{"formula": "TiNbN₂", "sg": "R3̄m, No. 166", "case": "compare: elements", "xc": "BEEF-vdW", "formation energy calculated with the BEEF-vdW functional [eV/atom]": -1.273, "BEEF-vdW ensemble spread in E_form [eV/atom]": 0.218}
{"formula": "Li9Sn2Si", "sg": "P3m1", "case": "compare: mixture", "xc": "BEEF-vdW", "formation energy calculated with the BEEF-vdW functional [eV/atom]": -0.304, "BEEF-vdW ensemble spread in E_form [eV/atom]": 0.084, "ensemble spread of the energy of decomposition into competing phases [meV atom⁻¹]": 4, "proportion of ensemble members predicting it to be more stable than the competing-phase mixture [%]": 0.0}
{"formula": "LaAg₃F₁₂", "sg": "Im3̄, No. 204", "case": "compare: mixture", "xc": "BEEF-vdW", "remark": "relaxed again to a volume 11% larger than its try's", "formation energy calculated with the BEEF-vdW functional [eV/atom]": -1.891, "BEEF-vdW ensemble spread in E_form [eV/atom]": 0.207, "ensemble spread of the energy of decomposition into competing phases [meV atom⁻¹]": 41, "proportion of ensemble members predicting it to be more stable than the competing-phase mixture [%]": 57}
{"formula": "Ti₄RuB₂As", "sg": "I4/mcm, No. 140", "case": "compare: mixture", "xc": "BEEF-vdW", "formation energy calculated with the BEEF-vdW functional [eV/atom]": -0.835, "BEEF-vdW ensemble spread in E_form [eV/atom]": 0.087, "ensemble spread of the energy of decomposition into competing phases [meV atom⁻¹]": 29, "proportion of ensemble members predicting it to be more stable than the competing-phase mixture [%]": 4}
{"formula": "Ta₄BeB₇", "sg": "P6̄m2, No. 187", "case": "compare: mixture", "xc": "BEEF-vdW", "formation energy calculated with the BEEF-vdW functional [eV/atom]": -0.675, "BEEF-vdW ensemble spread in E_form [eV/atom]": 0.117, "ensemble spread of the energy of decomposition into competing phases [meV atom⁻¹]": 23, "proportion of ensemble members predicting it to be more stable than the competing-phase mixture [%]": 17}
{"formula": "P2Te3", "sg": "Cm", "case": "compare: elements", "xc": "BEEF-vdW", "formation energy calculated with the BEEF-vdW functional [eV/atom]": 0.151, "BEEF-vdW ensemble spread in E_form [eV/atom]": 0.068}
{"formula": "LiTlO₂", "sg": "I4₁/amd, No. 141", "case": "compare: structure", "xc": "BEEF-vdW", "formation energy calculated with the BEEF-vdW functional [eV/atom]": -1.091, "BEEF-vdW ensemble spread in E_form [eV/atom]": 0.197, "BEEF-vdW error estimate for the energy above the trial's reported lower-lying structure [meV atom⁻¹]": 37, "fraction of the ensemble placing it below the lower-energy structure in its trial report [%]": 7}
{"formula": "Ba₃Tb₂O₅I₂", "sg": "P4₂/mnm, No. 136", "case": "compare: mixture", "xc": "BEEF-vdW", "remark": "relaxed again to a c axis 7% longer than its try's", "formation energy calculated with the BEEF-vdW functional [eV/atom]": -2.869, "BEEF-vdW ensemble spread in E_form [eV/atom]": 0.249, "ensemble spread of the energy of decomposition into competing phases [meV atom⁻¹]": 10, "proportion of ensemble members predicting it to be more stable than the competing-phase mixture [%]": 0.0}
{"formula": "Ho₅Ni₃Be", "sg": "C2/m, No. 12", "case": "compare: elements", "xc": "BEEF-vdW", "formation energy calculated with the BEEF-vdW functional [eV/atom]": -0.329, "BEEF-vdW ensemble spread in E_form [eV/atom]": 0.085}
{"formula": "Ca₃InGeI₅", "sg": "P3m1, No. 156", "case": "compare: mixture", "xc": "BEEF-vdW", "formation energy calculated with the BEEF-vdW functional [eV/atom]": -1.278, "BEEF-vdW ensemble spread in E_form [eV/atom]": 0.097, "ensemble spread of the energy of decomposition into competing phases [meV atom⁻¹]": 11, "proportion of ensemble members predicting it to be more stable than the competing-phase mixture [%]": 0.0}
{"formula": "double perovskite LiBa2ReO6", "sg": "Fm-3m", "case": "compare: elements", "xc": "BEEF-vdW", "formation energy calculated with the BEEF-vdW functional [eV/atom]": -2.424, "BEEF-vdW ensemble spread in E_form [eV/atom]": 0.261}
{"formula": "MgBe₂O₃", "sg": "Cmc2₁, No. 36", "case": "compare: mixture", "xc": "BEEF-vdW", "formation energy calculated with the BEEF-vdW functional [eV/atom]": -2.704, "BEEF-vdW ensemble spread in E_form [eV/atom]": 0.348, "ensemble spread of the energy of decomposition into competing phases [meV atom⁻¹]": 9, "proportion of ensemble members predicting it to be more stable than the competing-phase mixture [%]": 0.0}
{"formula": "RaPtO₃", "sg": "P6₃mc, No. 186", "case": "compare: elements", "xc": "BEEF-vdW", "formation energy calculated with the BEEF-vdW functional [eV/atom]": -1.496, "BEEF-vdW ensemble spread in E_form [eV/atom]": 0.214}
{"formula": "Bi₂HfO₄F₂", "sg": "I4/mmm, No. 139", "case": "compare: mixture", "xc": "BEEF-vdW", "formation energy calculated with the BEEF-vdW functional [eV/atom]": -2.368, "BEEF-vdW ensemble spread in E_form [eV/atom]": 0.229, "ensemble spread of the energy of decomposition into competing phases [meV atom⁻¹]": 12, "proportion of ensemble members predicting it to be more stable than the competing-phase mixture [%]": 0.0}
{"formula": "CoNiBe₂", "sg": "Fm3̄m, No. 225", "case": "compare: elements", "xc": "BEEF-vdW", "formation energy calculated with the BEEF-vdW functional [eV/atom]": -0.378, "BEEF-vdW ensemble spread in E_form [eV/atom]": 0.042}
{"formula": "Os₂HfSn", "sg": "Fm3̄m, No. 225", "case": "compare: mixture", "xc": "BEEF-vdW", "formation energy calculated with the BEEF-vdW functional [eV/atom]": -0.252, "BEEF-vdW ensemble spread in E_form [eV/atom]": 0.075, "ensemble spread of the energy of decomposition into competing phases [meV atom⁻¹]": 74, "proportion of ensemble members predicting it to be more stable than the competing-phase mixture [%]": 10}